Computed values

formula, symmetry, theory, net moment [μB/atom]
SiSe₂, No. 88, r²SCAN+rVV10, 0.00